Q: What does PET-OMat-S (machine-learned potential) give for IrCoSi4 (R-3m)?
A: The lowest Γ-point phonon frequency excluding acoustic modes (imaginary reported as negative) is 102.2 1/cm.

Q: What does PBEsol give for nickel orthotellurate (Ni3TeO6) (R3) (spin-paired calculation)?
A: The ΔE relative to the ferromagnetic (FM) start is 194.9 meV per Ni atom.

Task: estimate the HSEsol result for HfSi3O8 (C2/m).
Answer: calculated minimum direct energy gap 5.125 eV

Q: What does MACE-MPA-0 (machine-learned potential) give for PtNi2TeO6 (R3) (-0.8% uniaxial strain parallel to [11-20])?
A: The ΔE vs. the undeformed cell is 0.305 meV atom⁻¹ and the uniaxial stress (tension positive) is -1.036 GPa.

In experiments on unstrained VSe2 (1T, P-3m1), a = 3.36, c = 6.09 Å.
Task: estimate the PBE+D3(BJ) result for VSe2 (P-3m1) (+0.75% biaxial strain in the (0001) plane).
Answer: length of lattice vector a 3.318 Å, lattice constant c 5.957 Å, crystal density 6.109 g/cm³, average nearest-neighbor distance 2.473 Å, shortest Se–X distance (X in the first shell) 2.473 Å and distance from selenium to the furthest atom in its first coordination sphere 2.473 Å

Q: What does MACE-MPA-0 (machine-learned potential) give for PtCo3GeSi3 (Pm) (biaxially strained by +2.4% in the (001) plane, cell otherwise fixed)?
A: The ΔE vs. the undeformed cell is 17.81 meV atom⁻¹ and the average in-plane stress (tensile positive) is 8.607 GPa.

Q: What does r2SCAN give for cotunnite HfO2 (Pnma) (-2.25% biaxial strain in the (100) plane) (remark: doubtful)?
A: The ΔE vs. the undeformed cell is 15.43 meV atom⁻¹.

Task: estimate the PBEsol result for GeScInSe4 (I-4m2) (-2% uniaxial strain along [001]).
Answer: length of lattice vector a 5.491 Å, lattice constant c 10.72 Å, crystal density 5.632 g/cm³, average nearest-neighbor distance 2.663 Å, shortest In–X distance (X in the first shell) 2.725 Å and distance from indium to the furthest atom in its first coordination sphere 2.746 Å

Task: estimate the HSE06@PBE result for AlNbO4 (P-4m2) (at 6 GPa).
Answer: calculated minimum direct energy gap 4.314 eV

Task: estimate the PBEsol result for SbAgSn2Bi2 (P-6m2).
Answer: calculated VBM–CBM gap 0.0 eV

Q: What does PBEsol give for MgCdSnGeO6 (R3) (-1% uniaxial strain parallel to [1-100])?
A: The length of lattice vector a is 5.217 Å, the lattice constant c is 13.82 Å, the crystal density is 6.441 g/cm³, the average nearest-neighbor distance is 1.967 Å, the shortest Cd–X distance (X in the first shell) is 2.159 Å and the distance from cadmium to the furthest atom in its first coordination sphere is 2.166 Å.

Task: estimate the PBEsol result for defect chalcopyrite ZnGa2S4 (I-4) (+1% biaxial strain in the (001) plane).
Answer: conduction-band effective mass 0.21 m_0

Task: estimate the PET-OMat-S+D3(BJ) (machine-learned potential) result for Mo4SSe3Te4 (P3m1).
Answer: single-crystal elastic constant C44 18.39 GPa

Q: What does GW (G₀W₀@PBE) give for LuCuNI (P3m1) (remark: doubtful)?
A: The calculated minimum direct energy gap is 1.583 eV.

Task: estimate the PBE result for TiGeO4 (Pmn21).
Answer: crystal density 4.990 g/cm³, average nearest-neighbor distance 1.920 Å, length of lattice vector a 2.935 Å, b 9.150 Å, lattice constant c 4.572 Å and average Ti-site bond length (6 nearest neighbors) 1.971 Å

Q: What does PBEsol give for MgGeN2 (R-3m) (-2% biaxial strain in the (0001) plane)?
A: The static dielectric constant is 19.